When a surface O atom (bonded to Si, and to Hf of the adsorbate; 0.3 Å below the adsorbate-free surface's top heavy atom) beside the adsorbed product of the step O-Hf(NEt2)3* + NH3 → O-Hf(NH2)(NEt2)2* + HNEt2 (earlier: Hf(NEt2)4 binds at O-H and loses NEt2 as HNEt2) on α-cristobalite SiO2(101) with 4.9 single silanols per nm² (coverage 0.61 per nm²) is calculated with r²SCAN on r²SCAN+rVV10 geometries (remark: the product may have lower forms), the Bader charge of O (ground state) is -1.49 e and the Bader charge of O (with the core hole, counting its charge) is -0.84 e. We ran r²SCAN+rVV10 on the RP-type layered perovskite Sr$_{4}$Ti$_{3}$O$_{10}$ (pseudomorphic (001) layer on SrRuO$_{3}$, I4/mmm symmetry) (remark: not checked against measurements) and found that its effective coordination number of Ti is 6, its largest displacement of Ti from its ideal site is 0.05 Å and its largest displacement of O from its ideal site is 0.06 Å. We ran PBE0-D3(BJ) on gaseous Sc(iPr)3 and found that its Sc-C distance (centre to ligand) is 2.183 Å, its intrinsic atomic orbital charge on the central Sc is 1.26 e and its Bader charge on the central Sc is 1.81 e. We ran ωB97M(2)//PBE0-D3(BJ) on the gas-phase reaction ZnCl2(NH3) → ZnCl2 + NH3 (remark: not checked against measurements) and found that its bond dissociation enthalpy at 298 K is 84.2 kJ/mol. We ran B2GP-PLYP-D3(BJ)//ωB97X-D3(BJ) on the gas-phase dissociative electron attachment e⁻ + ZrF(NMe2) → Zr(NMe2) + F⁻ (remark: not checked against measurements; a ground state's spin is unsure) and found that its thermochemical threshold energy at 0 K is 3.32 eV. We ran transition-state theory on ωB97M(2)//PBE0-D3(BJ) on the gas-phase reaction ZnCl(StBu) → ZnCl(SH) + Me2C=CH2 (remark: not checked against measurements) and found that its log10 of the high-pressure rate constant in s⁻¹ (200 °C) is -11.1, its log10 of the high-pressure rate constant in s⁻¹ (300 °C) is -6.6 and its log10 of the high-pressure rate constant in s⁻¹ (400 °C) is -3.4. We ran r2SCAN on a Zn atom (bonded to 5 O at 1.90 to 2.43 Å) in amorphous In-Ga-Zn-O (In:Ga:Zn = 3:1:2) (pristine, quenched model 3) (remark: such values missed their lab check; a learned potential made the glass) and found that its quadrupole coupling C_Q of ⁶⁷Zn is -17.6 MHz and its field-gradient asymmetry η is 0.28. When an O atom (bonded to 1 In and 2 Ga; to 1 In, 2 Ga and 1 Zn without the defect; 2.75 Å from the defect) at an O vacancy holding two H (charge 0; as two H on metals; the missing O was bonded to 1 In, 1 Ga and 1 Zn; nearest metals Ga at 1.9 Å, Zn at 2.3 Å, In at 2.5 Å, Ga at 2.8 Å and Ga at 3.1 Å) in amorphous InGaZnO$_{4}$ is calculated with r2SCAN (remark: not checked against measurements; a learned potential made the glass; includes a lasting rearrangement of the glass; with the core hole its sign may differ), the initial-state O 1s binding-energy shift (relative to its element's mean in the defect-free film) is -0.53 eV and the initial-state O 1s binding-energy shift (relative to the same atom without the defect) is -0.32 eV. We ran harmonic transition-state theory on r²SCAN+rVV10//rev-vdW-DF2 on the reaction Al(hfac)I2* → AlI2* + hfac* on Al-terminated θ-CuAl2(001) (hfac: hexafluoroacetylacetonate) (remark: the same calculation in rev-vdW-DF2 missed its lab check on barriers; the surface itself rearranges) and found that its log10 of the backward rate constant in s⁻¹ (300 °C, per site at unit coverages) is 5.5. We ran PBEsol on the band of the antisymmetric C-H stretch of CH3 bonded to N (the higher in wavenumber of 2 such; 2 modes per cell) at the reacting site after the step O-H* + SiMe2(NMe2)2 → O-SiMe2(NMe2)* + HNMe2 on ($\bar{1}$11) facet of monoclinic HfO$_{2}$ hydroxylated to 2.3 terminal and 2.3 bridging OH sites per nm² (cell area 1.3 nm²) (remark: not checked against measurements; the product may have lower forms) and found that its infrared intensity (per cell, field normal to the surface) is 0.3 km/mol. We ran HISS on interstitial O in amorphous In-Zn oxide (In:Zn = 1:5) (at a site where it rests at charge 0 as a peroxide ion, with O bonded to Zn at 1.96 Å, Zn at 2.01 Å, Zn at 2.17 Å, and O bonded to Zn at 2.05 Å, In at 2.20 Å) (remark: a learned potential made the glass; not checked against measurements, and a related check on crystals missed; a single hole may be bound too weakly; one site in one model; a lower form of another sort isn't counted) and found that its effective correlation energy U is -1.19 eV. We ran HSE06 ΔSCF on r²SCAN+rVV10 geometries on an O atom (bonded to H and C) of intact adsorbed acetic acid on bare Si(100) slab with p(2×2) dimer buckling (surface coverage 0.85 nm⁻²) (remark: not checked against measurements) and found that its core-level O 1s binding-energy shift (relative to O bonded to H and C in gaseous AcOH) is -3.03 eV. When the crystal surface cut parallel to the (7 $\bar{1}$ 1) plane of Al (Fm$\bar{3}$m, cubic) (unreconstructed (100) vicinal) is calculated with LDA on rescaled PBEsol geometries (remark: not checked against measurements), the surface energy is 1.15 J/m². When the first saddle point along the Ge–Si bond-breaking path for GeH(OH)$_{2}$-SiH$_{3}$ (SiGe cluster model) + F⁻ in water (3 further explicit waters, etchant at 1 mol/L, associative path; at this point: Ge-F forms) is calculated with B3LYP-D4/C-PCM, the Ge-Si distance (bond to the leaving group) is 2.387 Å, the magnitude of the imaginary frequency is 51 cm-1, the Ge-F distance (forming bond) is 2.584 Å and the angle between the forming bond and the bond to the leaving group is 74 degrees. When the gas-phase reaction CH3 → CH2 + H is calculated with r²SCAN-D4//PBE0-D3(BJ), the reaction enthalpy at 298 K is 453.6 kJ/mol. We ran optB88-vdW//rev-vdW-DF2 on formation of cyclo[C(CH$_{2}$CH$_{3}$)CH$_{2}$CH$_{2}$CH$_{2}$CH]* and H* from cyclo[C(CH$_{2}$CH$_{3}$)CH$_{2}$CH$_{2}$CH$_{2}$CH$_{2}$]* on the Ru(10$\bar{1}$5) facet (remark: the same calculation in rev-vdW-DF2 missed its lab check) and found that its activation barrier from the adsorbed reactant is 0.07 eV. We ran RPBE//rev-vdW-DF2 on *CH$_{3}$CH(CH$_{2}$)OH → *CH$_{3}$C(CH$_{2}$)OH + *H over Cu(111) (remark: not checked against measurements) and found that its reaction energy (each species adsorbed separately) is -0.08 eV. When *CH$_{3}$CCH$_{2}$ → *CH$_{2}$CCH$_{2}$ + *H over Co(0001) is calculated with harmonic transition-state theory on rev-vdW-DF2 (remark: this method missed its lab check on barriers; the program warned about an electronic state), the log10 of the backward rate constant in s⁻¹ (300 °C, per site at unit coverages) is 8.9. We ran PBE0-D3(BJ) on the gas-phase reaction InH2(NiPr2) → InH3 + iPrN=CMe2 and found that its magnitude of the transition state's imaginary frequency is 808 cm-1, its C-H distance in the transition state (breaking bond) is 1.615 Å, its In-N distance in the transition state (breaking bond) is 2.257 Å and its In-H distance in the transition state (forming bond) is 1.889 Å. When an extra Sn atom in hydrogenated amorphous silicon carbonitride (SiCN:H) with 39% H (charge 0, mean over cells' lowest sites) is calculated with DD-PBE0 on r²SCAN geometries (remark: not checked against measurements; the glass is a bond-switching model), the solution energy (against a free Sn atom) is -1.64 eV. We ran transition-state theory on ωB97M-V//r²SCAN+rVV10 on the reaction N-H* + Ru(EtCp)(dmpd) → N-Ru(EtCp)* + Hdmpd (Ru(EtCp)(dmpd) = (2,4-dimethylpentadienyl)(ethylcyclopentadienyl)ruthenium) at a full inhibitor layer of acetic acid (bound by AcOH + NH2* → C2H3O2* + NH3; 4.3 per nm²) on amorphous Si3N4 with 4.3 NH2 and 4.3 NH per nm² (1.16 nm² cell, gas at 10 Pa) (remark: not checked against measurements; from a constrained structure, not a true saddle; its edge-sharing tetrahedra may be unusually reactive; one patch of a glass that a learned potential made; the slab has a lower form; with estimated vibrations) and found that its Arrhenius activation energy of the reaction from the adsorbed state (250 °C) is 2.90 eV, its log10 of the rate constant of the reaction from the adsorbed state in s⁻¹ (250 °C) is -13.6, its log10 of the reverse rate constant in s⁻¹ (250 °C) is 0.6 and its log10 of the reaction probability per collision (250 °C) is -22.9. When the gas-phase dissociative ionization e⁻ + Mg(vinyl)Cl → MgCl⁺ + C2H3 + 2 e⁻ is calculated with ωB97M-V//ωB97X-D3(BJ) (remark: not checked against measurements), the thermochemical threshold energy at 0 K is 10.75 eV. When one Na atom on free-standing graphene with a six-atom hole (one ring) whose 6 rim atoms each carry one H is calculated with RPBE on r²SCAN+rVV10 geometries (remark: the same calculation in r2SCAN+rVV10 missed its lab check), the binding energy (at its deepest site, against the free atom, positive if bound) is 0.38 eV, the energy relative to the free atom (at the transition state for passing through) is 0.53 eV, the energy relative to an adatom on the pristine sheet (at its deepest site) is 0.06 eV and the energy relative to an adatom on the pristine sheet (at the transition state for passing through) is 0.97 eV. When the metal stack of fcc Rh(111), 7 atomic planes of hexagonal close-packed Ru(0001), and fcc Rh(111) (listed from the bottom up, strained by up to 0.4%, close-packed rows parallel, the two leads twinned) is calculated with RPBE (remark: the same calculation in r2SCAN missed its lab check; an idealized interface), the work of adhesion (between the Ru and the upper Rh) is 4.25 J/m². We ran r²SCAN-D4//ωB97X-D3(BJ) on the dissociative attachment process e + SnF$_{3}$(NH$_{2}$) → F⁻ + SnF$_{2}$(NH$_{2}$) in the gas phase (remark: not checked against measurements) and found that its thermochemical threshold energy at 0 K is 1.23 eV. We ran B3LYP-D4/C-PCM with no outer waters on [Co(SO$_{4}$)(H$_{2}$O)$_{5}$] in aqueous solution (octahedral, quartet, ligand bound by 1 sulfuryl O; ligand, in any protonation state: sulfate) and found that its O-H bond length of the most positive H is 0.971 Å, its zero-point energy is 369.3 kJ/mol and its coordination number of Co is 6. We ran r²SCAN+rVV10 on a free-standing (011) slab of polar orthorhombic (Pca21) ZrO$_{2}$ with 8 cation layers (polar along c, each face carrying 5 H$_{2}$O per 38 Å² surface cell) (remark: not checked against measurements) and found that its mean bond length in cation layer 7 (counted from the polarization's positive face) is 2.137 Å and its mean bond length in cation layer 8 (counted from the polarization's positive face) is 2.132 Å. When Mo((CH3)3CN)2(CH3NCH2)(N(CH3)2) adsorbed on Mo(110) precovered with 4.6 CN per nm² (surface cell area 1.75 nm²) is calculated with RPBE//rev-vdW-DF2 (remark: the same calculation in rev-vdW-DF2 missed its lab check on clean surfaces; the layer rearranges into a higher form than its reference, and a lower one may exist), the formation energy (against Mo(s), CH4(g), NH3(g) and H2(g)) is 15.16 eV and the change in adsorption energy from the clean surface (positive if weaker) is 3.14 eV. When a Si atom (in SiH3; bonded to 3 H, and to O of the surface) of the adsorbed product of the step O-H* + Si2H6 → O-SiH3* + SiH4 on hydroxyl-terminated α-Al$_{2}$O$_{3}$(0001) at a bridging OH coverage of 15.3 nm⁻² (surface coverage 0.73 nm⁻²) is calculated with HSE06 ΔSCF on r²SCAN+rVV10 geometries (remark: its lab check passed, but had no case like this; the product may have lower forms), the core-level Si 2p3/2 binding energy (from the vacuum level of the adsorbate-free surface, calibrated to one measured line) is 105.60 eV. We ran ωB97M-V//ωB97X-D3(BJ) on the gas-phase dissociative electron attachment e⁻ + Se(iPr) → Se⁻ + iPr (remark: not checked against measurements) and found that its thermochemical threshold energy at 0 K is 0.55 eV. When the reaction Si-H + H2O → Si-OH + H2 of one molecule with one Si-H bond in hydrogenated amorphous silicon carbonitride (SiCN:H) with 39% H (modelled as Si36N22C28H54) (at one 1.49 Å bond picked as typical, with the attacked Si bonded to 1 H, 1 N and 2 C, and the leaving H to 1 Si) is calculated with PBE0-D3(BJ) on r²SCAN+rVV10 geometries (remark: the same calculation in r2SCAN+rVV10 missed its lab check on reaction energies; the glass is a bond-switching model), the reaction energy (from the free gas and the empty glass, with the by-product removed to the gas, negative if favourable) is -0.83 eV. When the reaction Ir(Me-amd)* + H* → Ir* + HMe-amd* on Ir(111) (HMe-amd: N,N'-dimethylacetamidine, Me-amd: N,N'-dimethylacetamidinate) is calculated with rev-vdW-DF2 (remark: the saddle is only one stage's, and another may be higher; DFT didn't follow the whole path), the Ir-N distance in the transition state (breaking bond) is 2.67 Å, the N-H distance in the transition state (forming bond) is 1.04 Å, the magnitude of the transition state's imaginary frequency (rigid slab) is 132 cm-1, the net Bader charge on the adsorbate in the transition state is 0.10 e and the zero-point correction to the forward barrier is 0.13 eV.